We ran DFT (PBEsol) on P substituting for S (site 2 of 3) in LaS2 in Pnma (1 in 32) (remark: doubtful: the cell isn't fully relaxed) and found that its net spin moment of the cell is 0.196 μB and its largest spin moment on one atom is 0.057 μB.
When SnAgDy (10$\bar{1}$0) in #186 (4.1 Å film) is calculated with DFT (PBEsol), the surface energy is 1.19 J/m².
We ran vdW-DF3-opt2 on the (110) surface of Pd2Au3CuSn6 in C2/m (12.3 Å film) and found that its work function is 4.60 eV.
When Si substituting for P (site 1 of 2) in Al$_{4}$P$_{2}$AsSb in #82 (1 in 8) is calculated with DFT (PBEsol) (remark: doubtful), the net spin moment of the cell is 0.332 μB and the largest spin moment on one atom is 0.053 μB.